iridium molybdenum oxide IrMoO₆ (space group P2₁/c) by DFT-r2SCAN => E_form -1.27 eV per atom
zirconium silicide ZrSi₃ (space group I4/mmm) by DFT-r2SCAN => E_form -0.24 eV per atom
Bi2InTe3 (space group R-3m) by r²SCAN+rVV10 => E_form -0.26 eV per atom
Zr3V5Bi (space group Ama2) by DFT-r2SCAN => E_form -0.05 eV per atom
CrMo2F9 (space group Cmcm) by r²SCAN+U => E_form -2.86 eV per atom
aluminum molybdenum selenide Al₂MoSe₄ (space group P-1), no spin by r²SCAN+rVV10 => E_form -0.81 eV per atom
iron zirconium sulfide Fe₂ZrS₇ (space group Cm) by r²SCAN+rVV10 => E_form -0.70 eV per atom
silver gallium iodide Ag₃GaI₄ (space group Cmcm) by r²SCAN+rVV10 => E_form -0.29 eV per atom
Rb₁₂GaGe₄NbS₁₈ (space group Cm) by r²SCAN+rVV10 => E_form -1.18 eV per atom
lithium aluminum chromium oxide LiAlCr₄O₆ (space group C222) by r²SCAN+U => E_form -2.26 eV per atom
Mn₂AsTe (space group P-6m2) by DFT-r2SCAN => E_form -0.40 eV per atom
ZnGaPO (space group P2₁) by r²SCAN+rVV10 => E_form -0.99 eV per atom
Sc5Hf5Si6 (space group Amm2) by DFT-r2SCAN => E_form -0.77 eV per atom
GeReO₄ (space group C2/m) by DFT-r2SCAN => E_form -1.67 eV per atom
manganese cobalt aluminum germanide Mn₂CoAl₂Ge (space group P4/mmm) by DFT-r2SCAN => E_form -0.26 eV per atom
strontium nickel oxide Sr₃NiO₄ (space group I-43m) by r²SCAN+U => E_form -2.44 eV per atom